DFT results

| Crystal | Symmetry | Case | Functional | Remark | Result | experiment |
|---|---|---|---|---|---|---|
| NbHfTe₄ | #164 | - | HSE03 | - | DOS within ~0.4 eV of E_F 0.389 states/eV per atom | - |
| Al₅PdTb | #123 | - | HSE06 | - | calculated energy band gap 0.00 eV | - |
| Sn₆Cu₅Au | #164 | - | r²SCAN | - | lattice parameter along the a axis 4.173 Å; c-axis length 15.40 Å; density 8.774 g/cm^3; average nearest-neighbor distance 2.619 Å | - |
| SnCu₂Te₃ | #44 | at 2 GPa | PBEsol | - | DOS within ~0.2 eV of E_F 0.133 states/eV per atom; Hill-averaged shear modulus G_H 21.11 GPa; Hill-averaged Young's modulus 57.07 GPa; Poisson's ratio ν_H in the Hill approximation 0.352; longitudinal wave speed c_L in a polycrystal 3.785 km/s; aggregate shear-wave velocity V_S 1.811 km/s | - |
| VPtGeSi | #99 | same cell size and shape as PtNiGeSi | HSE06 | - | calculated energy band gap 0.00 eV | - |
| Al₂Ba₃Ge₂ | #71 | - | HISS | - | Debye characteristic temperature from elastic data 244.5 K | - |
| Zn₂Hg₂PbSe₅ | #160 | - | r2SCAN+rVV10 | doubtful: the gap is so narrow that the bands may be inverted | harmonic mean of the directional hole effective masses 0.139 mₑ | - |
| Ga₂B₃N₅ | #8 | - | GW (G0W0@r2SCAN) | - | calculated energy band gap 4.27 eV | - |
| MgZn5S4Te2 | R3 | - | HSE06 | - | volume 23.3 A^3/atom | - |
| BaRu2BiP | I4mm | - | PBEsol | - | DOS within ~0.2 eV of E_F 0.480 states/eV per atom; Hill-averaged shear modulus G_H 33.91 GPa; Hill-averaged Young's modulus 87.79 GPa; elastic tensor component C11 141.5 GPa; elastic tensor component C12 74.71 GPa; elastic tensor component C13 57.68 GPa | - |
| Cu2HgTiS4 | I-42m | +2.25% uniaxial strain along [100], other dimensions held | WC | doubtful | harmonic mean of the directional hole effective masses 0.643 mₑ | - |
| VMoPtNi | Pmmm | - | HSE06 | - | calculated energy band gap 0.00 eV | - |
| Heusler AlFe₂V | - | -1% (001) biaxial strain | PBEsol | - | frequency of the lowest Γ-point optical mode (negative values denote imaginary frequencies) 237.9 1/cm | - |
| Si3P4 | P-43m | on the lattice of Si3As4 | PBEsol | doubtful | harmonic mean of the directional hole effective masses 0.406 mₑ | - |
| Li₆PO₅I | #216 | - | HSE06 | - | electron band mass 0.51 mₑ | - |
| Ga2O3 | Pnma | +2.25% uniaxial strain along [100] | r2SCAN+D3(BJ) | - | electron band mass 0.26 mₑ | unstrained Ga2O3 (β, C2/m): electron mass = 0.28 m_e (single crystal, approximate) |